Simulation summary

Compound, Space group, System, Theory, off-diagonal share of the phonon thermal conductivity at 300 K from r2SCAN Boltzmann transport with one atomic species assigned a different mass [%], r2SCAN BTE 4ph share of heat-carrying phonon scattering at T = 300 K with mass substitution on one element [%], "Λ_50 at 300 K (phonon BTE, r2SCAN, mass of one element changed) [nm]", r2SCAN phonon thermal conductivity in the a direction at 300 K from Boltzmann transport theory with one element's mass artificially altered [W m⁻¹ K⁻¹], "b-axis lattice thermal conductivity at 300 K (BTE, r2SCAN) with the atomic mass of one element changed [W m⁻¹ K⁻¹]", r²SCAN Boltzmann transport lattice thermal conductivity κ_lat along c at 300 K with an artificial mass for one element [W m⁻¹ K⁻¹]
GeTe2O6, P2_1/c, "temperature: 300, mass of: Te, mass: 209.0", "Boltzmann equation in r2SCAN, with Te's mass set to 209", 2.61, 8.0, 59.6, 10.74, 4.08, 6.80
ordered BeTe0.75Se0.25, P-4m2, "temperature: 300, grain: 20, mass of: Be, mass: 24.3", "Boltzmann equation in r2SCAN+rVV10, with Be's mass set to 24.3", 0.25, 9.6, 132.2, 40.65, 40.65, 29.05
ordered Ga0.75Al0.25Sb, P-43m, "temperature: 300, mass of: Sb, mass: 74.9", "Boltzmann equation in r2SCAN, with Sb's mass set to 74.9", 0.61, 12.3, 350.3, 26.94, 26.94, 26.94
zinc-blende Ge0.5Si0.5, F-43m, "temperature: 300, mass of: Si, mass: 72.6", "Boltzmann equation in r2SCAN, with Si's mass set to 72.6", 0.00, 8.0, 298.9, 79.25, 79.25, 79.25
SnCd2SiAs4, I-4, "temperature: 300, mass of: As, mass: 112.4", "Boltzmann equation in r2SCAN, with As's mass set to 112.4", 1.23, 14.2, 178.5, 6.24, 6.24, 5.49
gallium(II) sulfide, R3m, "temperature: 300, mass of: Ga, mass: 27.0", "Boltzmann equation in r2SCAN+D4, with Ga's mass set to 27", 0.10, 9.6, 113.4, 60.42, 60.42, 3.03
chalcopyrite silver aluminium telluride, -, "temperature: 300, mass of: Ag, mass: 63.5", "Boltzmann equation in r2SCAN, with Ag's mass set to 63.5", 4.00, 27.0, 59.7, 2.43, 2.43, 2.17
Mg2InAsN4, Pmn21, "temperature: 300, mass of: As, mass: 31.0", "Boltzmann equation in r2SCAN, with As's mass set to 31", 0.49, 2.5, 438.4, 37.94, 30.00, 37.64
HgZnS2, P-4m2, "temperature: 300, mass of: Hg, mass: 65.4", "Boltzmann equation in r2SCAN+rVV10, with Hg's mass set to 65.4", 4.89, 40.5, 10.9, 3.06, 3.06, 2.14
BeCdSn2As4, I-42m, "temperature: 300, mass of: Cd, mass: 200.6", "Boltzmann equation in r2SCAN+rVV10, with Cd's mass set to 200.6", 0.54, 11.2, 192.2, 11.53, 11.53, 8.66
zinc tin nitride, P3m1, "temperature: 300, mass of: Sn, mass: 178.5", "Boltzmann equation in r2SCAN, with Sn's mass set to 178.5", 3.47, 11.3, 48.0, 7.50, 7.50, 8.08
ScNaGe2O6, C2/c, "temperature: 300, mass of: Ge, mass: 28.1", "Boltzmann equation in r2SCAN, with Ge's mass set to 28.1", 21.69, 22.6, 7.1, 2.44, 2.48, 4.08
SnMgP2, I-42d, "temperature: 300, mass of: Mg, mass: 112.4", "Boltzmann equation in r2SCAN+rVV10, with Mg's mass set to 112.4", 0.53, 12.3, 373.9, 23.23, 23.23, 25.54
sulvanite-type copper niobium sulfide, -, "temperature: 300, mass of: Cu, mass: 16.0", "Boltzmann equation in r2SCAN, with Cu's mass set to 16", 2.42, 8.0, 74.7, 7.98, 7.98, 7.98
AlBiO3, Pcca, "temperature: 300, mass of: Al, mass: 69.7", "Boltzmann equation in r2SCAN, with Al's mass set to 69.7", 10.89, 10.8, 13.2, 5.46, 4.28, 2.61
AgZn2AlTe4, I-42m, "temperature: 300, mass of: Te, mass: 79.0", "Boltzmann equation in r2SCAN+rVV10, with Te's mass set to 79", 2.17, 18.2, 142.8, 4.15, 4.15, 3.68